clean TiN(100), bis(ethylcyclopentadienyl)ruthenium adsorbed on a full inhibitor layer of CF3C2H4SH (bound by CF3C2H4SH → C3H4SF3* + ½ H2; 5.6 per nm²), less one molecule per cell,, slab cell with a surface area of 1.78 nm² by transition-state theory on rev-vdW-DF2//r²SCAN+rVV10 (remark: not checked against measurements; with estimated vibrations) → log10[k_des,mol (s⁻¹)] at 150 °C 12.3
amorphous Si3N4 film surface with NH2 and NH site densities of 4.3 and 4.3 nm⁻², respectively, reaction N-H* + Ru(tmm)(CO)3 → N-Ru(CO)3(tmm·H)* (Ru(tmm)(CO)3 = tricarbonyl(trimethylenemethane)ruthenium) at a full inhibitor layer of pinacolborane (bound by HBpin + H* → BC6H12O2* + H2; 1.7 per nm²), less one molecule per cell,, slab cell with a surface area of 1.16 nm² by r²SCAN+rVV10 (remark: not checked against measurements; its edge-sharing tetrahedra may be unusually reactive; one patch of a glass that a learned potential made; the slab has a lower form) → transition-state energy relative to the separated reactants 0.33 eV, activation energy from the adsorbed state 1.12 eV, ETS(inhibited) − ETS(uninhibited), each at its best site -0.05 eV, ΔEr for forming the adsorbed products from the non-interacting reactants -0.19 eV
w-CoO(0001) with a bridging OH density of 5.7 × 10¹⁴ cm⁻² (Co native oxide model), tetrakis(dimethylamido)hafnium adsorbed on a full inhibitor layer of acetylacetone (enol) (bound by Hacac + OH* → C5H7O2* + H2O; 2.8 per nm²), less one molecule per cell,, slab cell with a surface area of 1.40 nm² by optB88-vdW//r²SCAN+rVV10 (remark: not checked against measurements; it binds more strongly between the inhibitors; this method nearly closes the oxide's gap) → E_ads of the molecule (negative = bound) -1.05 eV
clean Mo(110), H2 adsorbed on a full inhibitor layer of iodoethane (bound by EtI → C2H5* + I*; 2.6 per nm²), slab cell with a surface area of 1.54 nm² by r²SCAN+rVV10 → difference in cell dipole moment, after minus before adsorption (positive if its positive end points outward) 0.00 e Å, Φ(with adsorbate) − Φ(without adsorbate) 0.00 eV, ZPE correction to E_ads 0.03 eV, harmonic ΔS of adsorption at 250 °C and 1 bar -52 J/(mol K)
disordered RuO2 layer on Ru(0001), with 3.8 OH per nm² (a model of ruthenium's native oxide), reaction Ru(chd)(CO)3 → Ru(chd)(CO)2* + CO (Ru(chd)(CO)3 = tricarbonyl(1,3-cyclohexadiene)ruthenium), 1.57 nm² cell by optB88-vdW//r²SCAN+rVV10 (remark: not checked against measurements; its electronic state is in doubt; one patch of a glass that a learned potential made; other bonds change too) → ΔEr for forming the adsorbed products from the non-interacting reactants -0.31 eV, overall reaction energy, separated reactants to separated products -0.15 eV, desorption energy of the gaseous by-product 0.16 eV
OH-terminated amorphous HfO2 (6.7 OH nm⁻²), reaction O-[C6H11]* + MoO2Cl2 → O-MoOCl2(O[C6H11])* at a full inhibitor layer of 3-hexyne (bound by hexyne + H* → C6H11*; 2.5 per nm²), less one molecule per cell,, in-plane cell area 1.19 nm², pressure of the gas 10 Pa by transition-state theory on optB88-vdW//r²SCAN+rVV10 (remark: not checked against measurements; from a constrained structure, not a true saddle; one patch of a glass that a learned potential made; the product can fall back, so it assumes a further step that takes 1 s; with estimated vibrations) → log10 of the net rate per site in s⁻¹ at 250 °C, for this reaction in the absence of competing ones -7.3, log10 of the net rate per site in s⁻¹ at 400 °C, for this reaction in the absence of competing ones -8.5, log10 of the net rate per site in s⁻¹ at 550 °C, for this reaction in the absence of competing ones -9.5
bare Ru(0001), reaction C8H20NSi* → CH2* + C7H18NSi* at a full inhibitor layer of butyl(dimethylamino)dimethylsilane (bound by SiMe2(nBu)(NMe2) → SiC8H20N* + ½ H2; 1.9 per nm²), 1.57 nm² cell by rev-vdW-DF2//r²SCAN+rVV10 (remark: r2SCAN+rVV10 missed its lab check on layers' densities and losses; the products may lie far above their lowest places) → reaction energy before product desorption -0.25 eV
bare Ru(0001) versus hydroxylated hexagonal La2O3(0001), with 10.0 OH per nm², initial uptake of bis(ethylcyclopentadienyl)ruthenium with no inhibitor, 10 Pa precursor partial pressure by transition-state theory on optB88-vdW//r²SCAN+rVV10 (no better than guessing on published processes) (remark: r2SCAN+rVV10 missed its lab check on sticking probabilities; first steps on ideal surfaces, not a film's selectivity; the slab has a lower form; this approach missed its lab check on selectivity; uptake on Ru(0001) may be too high) → lg of the substrate-to-substrate uptake rate ratio, Ru(0001) divided by La2O3, T = 150 °C 18.2, lg of the substrate-to-substrate uptake rate ratio, Ru(0001) divided by La2O3, T = 250 °C 15.7, lg of the substrate-to-substrate uptake rate ratio, Ru(0001) divided by La2O3, T = 350 °C 14.1
bare C54-TiSi2(001), tricarbonyl(trimethylenemethane)ruthenium adsorbed on a full inhibitor layer of bis(dimethylamino)dimethylsilane (bound by SiMe2(NMe2)2 → SiC4H12N* + C2H6N*; 1.3 per nm²), 1.57 nm² cell by transition-state theory on r²SCAN+rVV10 (remark: not checked against measurements; the adsorbed molecule has taken so much charge that it has all but reacted; the slab has a lower form; with estimated vibrations) → Arrhenius activation energy of molecular desorption at 250 °C 1.60 eV, log10[k_des,mol (s⁻¹)] at 150 °C 0.1, log10[k_des,mol (s⁻¹)] at 250 °C 3.7, log10[k_des,mol (s⁻¹)] at 350 °C 6.2
m-ZrO2(-111) hydroxylated with 4.5 bridging OH nm⁻², reaction Zr(NMe2)4 → Zr(NMe2)3* + NMe2* (Zr(NMe2)4 = tetrakis(dimethylamido)zirconium) at a full inhibitor layer of butanethiol (bound by BuSH + OH* → C4H9S* + H2O; 3.0 per nm²), less one molecule per cell,, slab cell with a surface area of 1.33 nm² by HSE06-D3(BJ)//r²SCAN+rVV10 (remark: not checked against measurements; in the adsorbed product the ligand only bridges to the surface) → ΔEr for forming the adsorbed products from the non-interacting reactants -2.11 eV
clean Cu(111), reaction Co(CO)3(NO) → Co(CO)2(NO)* + CO* at a full inhibitor layer of aniline (bound by aniline → C6H6N* + ½ H2; 5.4 per nm²), slab cell with a surface area of 1.48 nm² by r²SCAN+rVV10 (remark: not checked against measurements; a surface atom is drawn up, over an unknown barrier) → ΔEr for forming the adsorbed products from the non-interacting reactants 2.13 eV
clean W(110), reaction [C2H5O]* + MoF6 → F* + [C2H5O]MoF5 at a full inhibitor layer of ethanol (bound by EtOH → C2H5O* + ½ H2; 6.7 per nm²), slab cell with a surface area of 1.48 nm² by r²SCAN+rVV10 → reacting Mo···O separation at the transition state 2.67 Å, reacting Mo···F separation at the transition state 2.74 Å, reacting F···W separation at the transition state 2.95 Å
amorphous SiO2 with 4.1 OH per nm², reaction O-H* + Ru(acac)3 → O-Ru(acac)2* + Hacac (Ru(acac)3 = tris(acetylacetonato)ruthenium) at a full inhibitor layer of (dimethylamino)trimethylsilane (bound by SiMe3(NMe2) + H* → SiC3H9* + C2H7N; 2.8 per nm²), less one molecule per cell,, 1.45 nm² cell, gas at 10 Pa by transition-state theory on r²SCAN+rVV10 (remark: not checked against measurements; from a constrained structure, not a true saddle; one patch of a glass that a learned potential made; the slab has a lower form; the top may be a constrained point on the way into the layer; with estimated vibrations) → log10 of the probability of reaction per gas-surface collision at 250 °C -17.0
silicon (100)-(2×1) surface in which every dimer carries one NH2 group and one hydrogen atom (NH2 always on the same side of the row), reaction N-H* + Ru(EtCp)2 → N-Ru(EtCp)* + EtCpH (Ru(EtCp)2 = bis(ethylcyclopentadienyl)ruthenium) at a full inhibitor layer of butanethiol (bound by BuSH + NH2* → C4H9S* + NH3; 3.4 per nm²), less one molecule per cell,, slab cell with a surface area of 1.18 nm² by HSE06-D3(BJ)//r²SCAN+rVV10 (remark: not checked against measurements; crowded by its periodic images) → activation energy from the adsorbed state 3.64 eV
OH-terminated amorphous InGaZnO4 (6.9 OH nm⁻²), reaction MoOCl4 → MoOCl3* + Cl*, slab cell with a surface area of 1.16 nm² by HSE06-D3(BJ)//r²SCAN+rVV10 (remark: not checked against measurements; one patch of a glass that a learned potential made; other bonds change too; the slab has a lower form) → ΔEr for forming the adsorbed products from the non-interacting reactants -2.47 eV
Si0.5Ge0.5(100)-(2×1), with one H on each dimer atom, reaction GeCl4 → GeCl3* + Cl* (opening one of the surface's Si-Ge bonds), 1.22 nm² cell by HSE06-D3(BJ)//r²SCAN+rVV10 (remark: r2SCAN+rVV10 missed its lab check on barriers; a lower path may exist; one random arrangement of the alloy; other bonds change too) → activation energy from the adsorbed state 1.64 eV, transition-state energy relative to the separated reactants 1.13 eV
OH/H2O-terminated GaN(0001), with OH on 3/4 and H2O on 1/4 of the topmost Ga atoms, inhibitor layer of aniline (bound by aniline + OH* → C6H6N* + H2O), slab cell with a surface area of 1.05 nm² by optB88-vdW//r²SCAN+rVV10 (remark: r2SCAN+rVV10 missed its lab check on layers' densities and losses; sensitive to the site; some protons have moved; the slab has a lower form; this layer may not form) → differential reaction energy per molecule between coverages of 0 and 1 nm⁻² -0.02 eV
OH-terminated amorphous Al2O3 (7.2 OH nm⁻²), GaCl3 adsorbed on a full inhibitor layer of (dimethylamino)trimethylsilane (bound by SiMe3(NMe2) + H* → SiC3H9* + C2H7N; 2.7 per nm²), less one molecule per cell,, slab cell with a surface area of 1.11 nm² by transition-state theory on HSE06-D3(BJ)//r²SCAN+rVV10 (remark: not checked against measurements; one patch of a glass that a learned potential made; the slab has a lower form; with estimated vibrations) → log10[k_des,mol (s⁻¹)] at 150 °C -8.2, log10[k_des,mol (s⁻¹)] at 250 °C -3.2, log10[k_des,mol (s⁻¹)] at 350 °C 0.2
hydroxyl-covered hexagonal La2O3(0001) (OH coverage 10.0 nm⁻²), reaction [C6H6N]* + HfCl4 → Cl* + [C6H6N]HfCl3 at a full inhibitor layer of aniline (bound by aniline + OH* → C6H6N* + H2O; 3.3 per nm²), less one molecule per cell,, in-plane cell area 1.20 nm², pressure of the gas 10 Pa by transition-state theory on optB88-vdW//r²SCAN+rVV10 (remark: not checked against measurements; from a constrained structure, not a true saddle; the constraint may raise the top; the products lie above the transition state; the slab has a lower form; the surface has many forms, and lower ones may exist; with estimated vibrations) → log10 of the rate constant from the adsorbed state in s⁻¹ at 250 °C 7.4
amorphous WO3 with 4.1 OH per nm² (a model of tungsten's native oxide), carrying the product of MoF6 → MoF5* + F*, H2 adsorbed, slab cell with a surface area of 1.46 nm² by r²SCAN+rVV10 (remark: one patch of a glass that a learned potential made; the precursor's own reaction is doubtful) → difference in cell dipole moment, after minus before adsorption (positive if its positive end points outward) 0.04 e Å, ZPE correction to E_ads 0.07 eV, harmonic ΔS of adsorption at 250 °C and 1 bar -83 J/(mol K)
TiN(111), with a full layer of NH in the places of the next N versus amorphous Si3N4 with 4.3 NH2 and 4.3 NH per nm², initial uptake of MoF6 with no inhibitor, 10 Pa precursor partial pressure by transition-state theory on optB88-vdW//r²SCAN+rVV10 (no better than guessing on published processes) (remark: r2SCAN+rVV10 missed its lab check on sticking probabilities; first steps on ideal surfaces, not a film's selectivity; one patch of a glass that a learned potential made; the slab has a lower form; this approach missed its lab check on selectivity; uptake on NH-covered TiN may be too high) → log₁₀ of the NH-covered TiN-to-Si3N4 uptake rate ratio at 250 °C 0.5
distorted cubic TaN(100), bare, inhibitor layer of 3-hexyne (bound by hexyne → C6H9* + ½ H2), slab cell with a surface area of 1.54 nm² by rev-vdW-DF2//r²SCAN+rVV10 (remark: r2SCAN+rVV10 missed its lab check on layers' densities and losses; its electronic state is in doubt) → differential reaction energy per molecule between coverages of 0 and 0.6 nm⁻² -2.00 eV
adsorbate-free (111) surface of CoSi2 whose outermost trilayer is Si-Co-Si, reaction [C6H5N]H* + HfCl4 → [C6H5N]HfCl3* + HCl at a full inhibitor layer of aniline (bound by aniline → C6H6N* + H*; 3.6 per nm²), in-plane cell area 1.10 nm², pressure of the gas 10 Pa by transition-state theory on r²SCAN+rVV10 (remark: not checked against measurements; from a constrained structure, not a true saddle; the true top may be higher; with estimated vibrations) → kB T² d ln k/dT for the reaction from the adsorbed state at 250 °C 1.83 eV, log10 of the pre-exponential factor for the reaction from the adsorbed state in s⁻¹ at 250 °C 13.1, log10 of the rate constant from the adsorbed state in s⁻¹ at 250 °C -4.5, log10 of the probability of reaction per gas-surface collision at 250 °C -15.8